Calculated properties

formula; space group; method; result
trigonal BaLaSb2Zn2; P-3m1; DFT (PBEsol); "single-crystal elastic constant C33 68.02 GPa; single-crystal elastic constant C44 41.76 GPa; unscreened plasma energy averaged over polarisation directions 2.942 eV; ħω_p,ab 3.011 eV; Drude plasma energy ħω_p along the c axis 2.801 eV; ⟨ρλ⟩ (orientational average) 22.14 10⁻¹⁶ Ω m²"
trigonal InN3Sc2; P-3m1; DFT (PBEsol); "single-crystal elastic constant C33 384.6 GPa; single-crystal elastic constant C44 102.4 GPa; Hill-averaged Poisson ratio 0.244; longitudinal sound velocity v_l (polycrystalline) 7.928 km/s; speed of sound (shear waves, polycrystal) 4.612 km/s; elastic Debye temperature θ_D 671.9 K"
hexagonal BeNNa; P63/mmc; DFT (PBEsol); "single-crystal elastic constant C33 153.8 GPa; single-crystal elastic constant C44 45.85 GPa; Hill-averaged Poisson ratio 0.190; longitudinal sound velocity v_l (polycrystalline) 9.054 km/s; speed of sound (shear waves, polycrystal) 5.604 km/s; elastic Debye temperature θ_D 854.4 K"
rhombohedral Bi2CaO6Sr; R3; DFT (PBEsol); "single-crystal elastic constant C33 103.7 GPa; single-crystal elastic constant C44 46.57 GPa; highest Gamma-point phonon wavenumber of the calculated cell 588.3 cm-1; E_mix (ref. CaBiO3 and SrBiO3, both R3) -15.91 meV per atom; Hill-averaged Poisson ratio 0.298; longitudinal sound velocity v_l (polycrystalline) 4.551 km/s"
hexagonal Ge2Mo3SiV3; P-62m; DFT (PBEsol); "single-crystal elastic constant C33 292.8 GPa; single-crystal elastic constant C44 97.16 GPa; Hill-averaged Poisson ratio 0.318; longitudinal sound velocity v_l (polycrystalline) 6.493 km/s; speed of sound (shear waves, polycrystal) 3.357 km/s; elastic Debye temperature θ_D 462.6 K"
hexagonal GePdZr; P-62m; DFT (PBEsol); "single-crystal elastic constant C33 224.1 GPa; single-crystal elastic constant C44 99.78 GPa; Hill-averaged Poisson ratio 0.314; longitudinal sound velocity v_l (polycrystalline) 5.380 km/s; speed of sound (shear waves, polycrystal) 2.802 km/s; elastic Debye temperature θ_D 364.5 K"
tetragonal Cs2F5Zn; P4/mmm; DFT (PBEsol); "single-crystal elastic constant C33 56.31 GPa; single-crystal elastic constant C44 13.81 GPa; Hill-averaged Poisson ratio 0.281; longitudinal sound velocity v_l (polycrystalline) 3.011 km/s; speed of sound (shear waves, polycrystal) 1.661 km/s; elastic Debye temperature θ_D 199.8 K"
WC-type ZrSe; P-6m2; DFT (PBEsol); "single-crystal elastic constant C33 253.7 GPa; single-crystal elastic constant C44 132.4 GPa; Hill-averaged Poisson ratio 0.247; longitudinal sound velocity v_l (polycrystalline) 5.727 km/s; speed of sound (shear waves, polycrystal) 3.320 km/s; elastic Debye temperature θ_D 407.8 K"
tetragonal Al2LaSb; P4/mmm; DFT (PBEsol); "single-crystal elastic constant C33 101.2 GPa; single-crystal elastic constant C44 42.47 GPa; Hill-averaged Poisson ratio 0.269; longitudinal sound velocity v_l (polycrystalline) 4.496 km/s; speed of sound (shear waves, polycrystal) 2.528 km/s; elastic Debye temperature θ_D 293.5 K"
tetragonal Cu2Si2Zr; I4/mmm; DFT (PBEsol); "single-crystal elastic constant C33 260.4 GPa; single-crystal elastic constant C44 78.60 GPa; unscreened plasma energy averaged over polarisation directions 3.114 eV; ħω_p,ab 3.176 eV; Drude plasma energy ħω_p along the c axis 2.988 eV; ⟨ρλ⟩ (orientational average) 25.48 10⁻¹⁶ Ω m²"
La2Ag3NiAl2; P3m1; DFT (PBEsol); "single-crystal elastic constant C33 82.58 GPa; single-crystal elastic constant C44 26.15 GPa; Hill-averaged Poisson ratio 0.341; longitudinal sound velocity v_l (polycrystalline) 3.991 km/s; speed of sound (shear waves, polycrystal) 1.960 km/s; elastic Debye temperature θ_D 237.1 K"
hexagonal InPtZr; P-62m; SOGGA; "single-crystal elastic constant C33 187.6 GPa; single-crystal elastic constant C44 88.74 GPa; Hill-averaged Poisson ratio 0.312; longitudinal sound velocity v_l (polycrystalline) 4.651 km/s; speed of sound (shear waves, polycrystal) 2.433 km/s; elastic Debye temperature θ_D 303.8 K"
trigonal CaGeO6Se; P312; DFT-LDA; "single-crystal elastic constant C33 152.0 GPa; single-crystal elastic constant C44 56.99 GPa; Hill-averaged Poisson ratio 0.273; longitudinal sound velocity v_l (polycrystalline) 6.897 km/s; speed of sound (shear waves, polycrystal) 3.853 km/s; elastic Debye temperature θ_D 568.3 K"
tetragonal Co4MoTi5; P4/mmm; DFT (PBEsol); "single-crystal elastic constant C33 318.1 GPa; single-crystal elastic constant C44 50.00 GPa; Hill-averaged Poisson ratio 0.381; longitudinal sound velocity v_l (polycrystalline) 5.977 km/s; speed of sound (shear waves, polycrystal) 2.618 km/s; elastic Debye temperature θ_D 372.6 K"
KCa2InI6; R3; DFT (PBEsol); "single-crystal elastic constant C33 19.33 GPa; single-crystal elastic constant C44 7.98 GPa; Hill-averaged Poisson ratio 0.354; longitudinal sound velocity v_l (polycrystalline) 2.516 km/s; speed of sound (shear waves, polycrystal) 1.196 km/s; elastic Debye temperature θ_D 115.3 K"
tetragonal CCu2Ru2Y; P4/mmm; DFT (PBEsol); "single-crystal elastic constant C33 236.6 GPa; single-crystal elastic constant C44 31.87 GPa; unscreened plasma energy averaged over polarisation directions 3.604 eV; ħω_p,ab 3.605 eV; Drude plasma energy ħω_p along the c axis 3.600 eV; ⟨ρλ⟩ (orientational average) 12.81 10⁻¹⁶ Ω m²"
TiPtSi; P63mc; DFT (PBEsol); "single-crystal elastic constant C33 201.9 GPa; single-crystal elastic constant C44 76.09 GPa; unscreened plasma energy averaged over polarisation directions 2.290 eV; ħω_p,ab 2.468 eV; Drude plasma energy ħω_p along the c axis 1.886 eV; ⟨ρλ⟩ (orientational average) 29.64 10⁻¹⁶ Ω m²"
tetragonal Al2SrZn2; P4/mmm; HSE06 hybrid DFT; "single-crystal elastic constant C33 98.62 GPa; single-crystal elastic constant C44 58.40 GPa; Hill-averaged Poisson ratio 0.179; longitudinal sound velocity v_l (polycrystalline) 5.236 km/s; speed of sound (shear waves, polycrystal) 3.273 km/s; elastic Debye temperature θ_D 390.0 K"
tetragonal F4In2Sr; I4/mmm; r²SCAN+rVV10; "single-crystal elastic constant C33 44.92 GPa; single-crystal elastic constant C44 23.46 GPa; Hill-averaged Poisson ratio 0.245"
tetragonal CaMgSb; I4/mmm; HSE06 hybrid DFT; "single-crystal elastic constant C33 96.01 GPa; single-crystal elastic constant C44 26.67 GPa; Hill-averaged Poisson ratio 0.222; longitudinal sound velocity v_l (polycrystalline) 4.750 km/s; speed of sound (shear waves, polycrystal) 2.839 km/s; elastic Debye temperature θ_D 312.8 K"
rhombohedral AuCoO2; R-3m; r2SCAN meta-GGA; "single-crystal elastic constant C33 465.8 GPa; single-crystal elastic constant C44 39.27 GPa; Hill-averaged Poisson ratio 0.344; longitudinal sound velocity v_l (polycrystalline) 5.371 km/s; speed of sound (shear waves, polycrystal) 2.617 km/s; elastic Debye temperature θ_D 393.8 K"
trigonal Ge3Si2Sn; P3m1; DFT (PBEsol); "single-crystal elastic constant C33 143.2 GPa; single-crystal elastic constant C44 39.19 GPa; Hill-averaged Poisson ratio 0.246; H_V (empirical estimate) 6.269 GPa; longitudinal sound velocity v_l (polycrystalline) 5.172 km/s; speed of sound (shear waves, polycrystal) 3.002 km/s"
La4SnSe3; I4/mmm; HSE06 hybrid DFT; "single-crystal elastic constant C33 162.0 GPa; single-crystal elastic constant C44 22.32 GPa; Hill-averaged Poisson ratio 0.262; longitudinal sound velocity v_l (polycrystalline) 4.254 km/s; speed of sound (shear waves, polycrystal) 2.415 km/s; elastic Debye temperature θ_D 257.0 K"
tetragonal MoNNb; P4/nmm; DFT (PBEsol); "single-crystal elastic constant C33 552.4 GPa; single-crystal elastic constant C44 136.1 GPa; unscreened plasma energy averaged over polarisation directions 5.673 eV; ħω_p,ab 6.697 eV; ⟨ρλ⟩ (orientational average) 11.80 10⁻¹⁶ Ω m²; bulk resistivity × MFP, basal plane 8.600 10⁻¹⁶ Ω m²"